formula & space group & case & method & remark & result \\
\hline
single gas-phase pair of neutral O and Cd atoms & - & putative electronic ground state & scalar-relativistic r2SCAN & - & highest occupied one-electron energy level at an internuclear separation of 1.1 Å -6.60 eV; highest occupied one-electron energy level at an internuclear separation of 1.2 Å -6.75 eV; highest occupied one-electron energy level at an internuclear separation of 1.3 Å -6.88 eV; highest occupied one-electron energy level at an internuclear separation of 1.4 Å -6.69 eV; highest occupied one-electron energy level at an internuclear separation of 1.5 Å -6.44 eV; highest occupied one-electron energy level at an internuclear separation of 1.6 Å -6.19 eV \\
polar Pca2₁ Hf0.75Zr0.25O2 containing Sr on 3.12% of cation sites together with compensating O-site vacancies on 1.56% of O sites & - & mechanically free, single Hf23Zr8SrO63 SQS, monodomain, long axis as 1, polarization as 3, sign of P taken from the fluorite reference & r2SCAN+rVV10 & not checked against measurements & stiffness matrix element C44 92 GPa; stiffness matrix element C55 89 GPa; stiffness matrix element C66 124 GPa \\
the gas-phase reaction Y(vinyl)3 → YH(vinyl)2 + C2H2 & - & - & ωB97M-V//PBE0-D3(BJ) & not checked against measurements & heat of reaction at 298 K (ΔH, negative if exothermic) 193.2 kJ mol⁻¹; ΔG (298 K, 1 bar) 152 kJ mol⁻¹; ΔG (500 K, 1 bar) 123 kJ mol⁻¹; ΔG (700 K, 1 bar) 92 kJ mol⁻¹ \\
monoclinic hafnium(IV) oxide & P21/c, monoclinic & substitutional Tc on the Hf site, net magnetization 1 μB (q = -2), 0 μB (q = -3) & HISS & one charge is never the lowest (negative U) & mass-weighted displacement ΔQ between charge states -2 and -3 6.78 amu^½ Å; maximum atomic displacement between charge states -2 and -3 0.80 Å \\
gas-phase reaction RuO4 + SiCl(OSiH3)3 → RuO3(OSi(OSiH3)3)Cl & - & second reactant: a molecular model of a chloride; surface modeled: silica & ωB97M-V//ωB97X-D3(BJ) & not checked against measurements & ΔH‡(298 K) relative to separated reactants on the singlet surface 126.8 kJ mol⁻¹ \\
polar tetragonal (P4mm) KNbO3(001) slab between the (001) faces of two short-circuited silver electrodes & - & 16 cation planes thick, ending in NbO2 below and KO above, fcc Ag strained to fit the film, abrupt single-domain model, polarized toward the top interface, reached by spontaneous reversal from the opposite polarity, planes counted from the interface that the polarization points away from & r2SCAN+rVV10 & not checked against measurements & average atoms-in-molecules (AIM) charge per cation in cation layer 7 2.83 e; average atoms-in-molecules (AIM) charge per cation in cation layer 8 0.83 e; average atoms-in-molecules (AIM) charge per cation in cation layer 9 2.83 e; average atoms-in-molecules (AIM) charge per cation in cation layer 10 0.83 e; average atoms-in-molecules (AIM) charge per cation in cation layer 11 2.83 e; average atoms-in-molecules (AIM) charge per cation in cation layer 12 0.83 e \\
CH3CH2C(C)O* + O* → CH3CHC(C)O* + OH* step on the (10-15) surface of Ru & - & - & rev-vdW-DF2 & - & C–H distance in the transition state, breaking bond 1.44 Å; transition-state H–O distance for the bond being formed 1.21 Å; imaginary frequency of the transition state (magnitude, rigid slab) 1363 cm^-1; net Bader charge of the adsorbate at the transition state -1.48 e; ΔZPE‡ (forward) -0.14 eV \\
single gas-phase pair of neutral P and Sc atoms & - & lowest-energy electronic solution found, head-on encounter, energy as E_CM & scalar-relativistic PBE0 & not checked against measurements & minimum approach distance at an energy of 1000 eV 0.4437 Å; minimum approach distance at an energy of 3000 eV 0.2878 Å \\
an isolated pair of neutral S and Cl atoms & - & lowest electronic state found, head-on collision, by centre-of-mass energy & scalar-relativistic ωB97M-V & not checked against measurements & minimum approach distance at an energy of 1 eV 1.552 Å; minimum approach distance at an energy of 3 eV 1.490 Å; minimum approach distance at an energy of 10 eV 1.359 Å; minimum approach distance at an energy of 30 eV 1.180 Å; minimum approach distance at an energy of 100 eV 0.937 Å; minimum approach distance at an energy of 300 eV 0.667 Å \\
low-density non-crystalline InGaZnO4 (mass density 5.24 g/cm³) & - & Zn atom (with a share of the trapped electrons; neighbours O at 1.94 and 2.07 Å; nearest metal Ga at 2.51 Å; 1.57 Å from the defect) at an O vacancy (charge 0; the missing O was bonded to 1 In, 1 Ga and 1 Zn; nearest metals Zn at 1.6 Å, Ga at 1.8 Å, In at 2.5 Å, Zn at 2.6 Å and In at 3.1 Å) & r2SCAN ΔSCF & not checked against measurements; a learned potential made the glass & Zn 2p core-level shift (CLS) from the mean Zn binding energy in the pristine film 0.39 eV \\
stack of α-In2Se3 (fourfold side up), α-In2Se3 (fourfold side down) and α-In2Se3 (fourfold side down) (bottom to top) in AcBbA CbBaC AbBcA stacking & - & site order: bottom to top, uppercase = anion & optB86b-vdW & not checked against measurements; rough, as the gap is nearly or fully closed & VBM relative to the vacuum level above -6.441 eV; vacuum-aligned CBM (top-side vacuum reference) -6.518 eV \\
polar Pca2₁ Hf0.5Zr0.5O2 containing Y on 6.25% of cation sites together with compensating O-site vacancies on 1.56% of O sites & - & ε_biax = +2%, (001) film, one Hf15Zr15Y2O63 SQS, monodomain, axes: 1 long, 3 along P (P = 0 in fluorite) & DFT (LDA) & not checked against measurements & stiffness matrix element C11 311 GPa; stiffness matrix element C22 367 GPa; stiffness matrix element C33 343 GPa; stiffness matrix element C23 116 GPa; stiffness matrix element C13 101 GPa; stiffness matrix element C12 109 GPa \\
gas-phase ion-pair formation e⁻ + GeMe2(SiH3) → GeMe2⁺ + SiH3⁻ + e⁻ & - & - & ωB97M-V//ωB97X-D3(BJ) & not checked against measurements & 0 K thermochemical threshold energy 8.26 eV \\
SiH3 on unpassivated NiSi(010) in Pnma notation (short axis = b) & - & molecularly adsorbed at 0.89 per nm² & vdW-DF2 & not checked against measurements; the slab relaxes otherwise than in r2SCAN+rVV10; the thin slab distorts; the surface is metastable, as it has a lower form; at best metastable, as a reacted form is lower in r2SCAN+rVV10 & adsorption energy, defined as E(adsorbate/surface) − E(surface) − E(free adsorbate) -1.96 eV \\
gas-phase dissociative electron attachment e⁻ + Si(vinyl)Cl → SiCl⁻ + C2H3 & - & - & r2SCAN-D4//ωB97X-D3(BJ) & not checked against measurements & 0 K thermochemical threshold energy 1.99 eV \\
gas-phase silylation Pt(CH3)2(cod) + SiH4 → Pt(SiH3)(CH3)(cod) + CH4 & - & cod: 1,5-cyclooctadiene & r2SCAN-D4//ωB97X-D3(BJ) & not checked against measurements & relative enthalpy ΔH of the singlet TS in step 1 of 2 at 298 K (separated reactants as zero) 56.7 kJ mol⁻¹ \\
gas-phase reaction AsH2(OEt) → AsH3 + MeCHO & - & - & ωB97M(2)//PBE0-D3(BJ) & not checked against measurements & heat of reaction at 298 K (ΔH, negative if exothermic) 42.2 kJ mol⁻¹ \\
a free-standing (100) film of 6 cation layers cut from rutile (P42/mnm) TiO2 & - & bare & r2SCAN+rVV10 & not checked against measurements & eff. coordination no., cation layer 1 from the surface, avg. of both faces 4.5; eff. coordination no., cation layer 2 from the surface, avg. of both faces 5.7; eff. coordination no., cation layer 3 from the surface, avg. of both faces 5.8 \\
loss of one I atom from adsorbed BHI to the Mo(110) surface, leaving BH* and I* & - & - & harmonic transition-state theory on optB88-vdW//rev-vdW-DF2 & the same calculation in rev-vdW-DF2 missed its lab check on barriers; no saddle, as the path falls straight to the products & decadic logarithm of the forward rate coefficient in s⁻¹ at 200 °C 12.1; decadic logarithm of the forward rate coefficient in s⁻¹ at 300 °C 12.1; decadic logarithm of the forward rate coefficient in s⁻¹ at 400 °C 12.1; common logarithm of the rate constant of the back reaction in s⁻¹ per site, at 300 °C and unit coverages 3.4 \\
H⁻ production by DEA to gas-phase WH2Cl3 with WHCl3 as the neutral fragment & - & - & ωB97M-V//ωB97X-D3(BJ) & not checked against measurements; a structure keeps a stray imaginary mode & 0 K thermochemical threshold energy 1.36 eV \\
*TiF2 → *TiF + *F on the Si/Ti-terminated Ti5Si3(0001) facet & - & - & harmonic transition-state theory on RPBE//rev-vdW-DF2 & its magnetic state may differ from rev-vdW-DF2's; the program warned about an electronic state & decadic logarithm of the forward rate coefficient in s⁻¹ at 200 °C 6.3; decadic logarithm of the forward rate coefficient in s⁻¹ at 300 °C 7.5; decadic logarithm of the forward rate coefficient in s⁻¹ at 400 °C 8.3; common logarithm of the rate constant of the back reaction in s⁻¹ per site, at 300 °C and unit coverages 6.0 \\
interstitially incorporated Sb in amorphous Ti42C17N41 & - & relaxation started from the biggest holes in the network, averaged over sites & DFT-r2SCAN & this method missed its lab check; a learned potential made the glass; some hops end in hardly any well; single hops understate the barrier to diffusion & E_m of the easiest single hop 1.85 eV; solution energy at the saddle point of the lowest-barrier hop, relative to bulk Sb 3.49 eV \\
monoclinic HfZrO4 (hafnium zirconate) & Pc, monoclinic & substitutional Al on the Zr site next to a vacancy on the O sublattice, alloy with ordered site occupancies, energetically preferred defect structure taken separately for each charge & DFT-r2SCAN & the supercell may bias an open shell's anisotropy; not checked against measurements & formation energy sensitivity to equibiaxial tensile strain in the (001) plane for the defect with charge 0, ∂E_form/∂ε 80 meV/%; ∂E_form/∂ε for [100] uniaxial loading with free lateral relaxation, tensile strain positive, charge 0 12 meV/% \\
aqueous conversion of [MoO2(C2H3O2)(OH)(H2O)2] (distorted octahedral, singlet, ligand bound by 1 carboxyl O) to [MoO2(C2H3O2)(OH)(H2O)] (octahedral, singlet, ligand bound by 2 carboxyl O) & - & balanced by liquid water; ligand, in any protonation state: acetate & LC-ωPBE-D3(BJ)/SMD//B3LYP-D4 with no outer waters & not checked against measurements & standard free energy change ΔG° at 25 °C -12.9 kJ mol⁻¹ \\
tetragonal WSi2 (tungsten silicide) & I4/mmm, tetragonal & In substituting for Si at the (110) stacking fault, 1/4[1-11] translation across the fault plane & RPBE on r2SCAN geometries & not checked against measurements & ΔE_seg (site adjacent to the fault plane, nearest position, negative = segregation favored) -0.072 eV \\
thermal ALD of Rh on Rh(111) from RhCp(CO)2, then O2, then H2 & - & doses: 10 Pa for 2 s then 100 Pa for 10 s then 100 Pa for 10 s, with 5 s purges & a mean-field microkinetic model on optB88-vdW//rev-vdW-DF2 (worse than guessing on published processes) & this model missed its lab check; the model has no sink for the precursor's carbon, so any that stays limits growth & lower limit of the ALD temperature window (scanned from 50 to 400 °C) 100 °C \\
complexation equilibrium [Ni(H2O)6]²⁺ + F⁻ ⇌ [NiF(H2O)5]⁺ + H2O in water & - & - & r2SCAN-D4/SMD//B3LYP-D4 with no outer waters & the same calculation in ωB97M-V/SMD missed its lab check; the method's mean absolute error on like measurements is 8.8 log units & log10 K_assoc at T = 25 °C 14.1 \\
oxygen vacancy (V_O) close to the interface between amorphous Al2O3 and amorphous InGa3Zn2O8 & - & d = 1.6 Å from interface 2 into a-InGa3Zn2O8, first shell 1 Ga / 2 Zn & DFT-HSE06 & one site in one model; this method missed its lab check & isotropic hyperfine coupling constant A_iso of the 67Zn nucleus with the most spin density, charge state +1 303.0 MHz \\
clean silicon (001) surface with a 2×1 reconstruction & - & neutral Ga atom on Si's site, 2.36 nm² surface cell & HSE06-D3(BJ)//r2SCAN+rVV10 & r2SCAN+rVV10 missed its lab check; includes a rearrangement of the surface; its electronic state is in doubt; may include the trapping of the dopant's carrier & E_seg(9→4), site below a dimer row, negative = favourable -0.35 eV \\
Pt_6 cluster on graphene & - & unreacted on the surface & r2SCAN+rVV10 & this method missed its lab check; the flat form isn't level & energy of the heaped or upright form less the flat-lying form -1.54 eV \\
a 4-atom Ir cluster on a free monolayer of MoS2, with one top S in 16 missing & - & lowest form found, unreacted with the surface & r2SCAN+rVV10 & this method missed its lab check & energy per metal atom referenced to the bulk phase of the metal 2.11 eV; E_b/n relative to isolated gas-phase atoms (positive = bound) 5.47 eV \\
gaseous Ru(PhEt)(tBu-dad) & - & PhEt: ethylbenzene, tBu-dad: 1,4-di-tert-butyl-1,4-diazabutadiene & PBE0-D3(BJ) & - & permanent dipole moment 1.03 D; HOMO level -4.37 eV; calculated ΔE_HOMO-LUMO 3.59 eV; zero-point correction 1183.7 kJ mol⁻¹; entropy at 298 K and standard pressure 634 J/(mol K); harmonic wavenumber of the strongest infrared band 1248 cm^-1 \\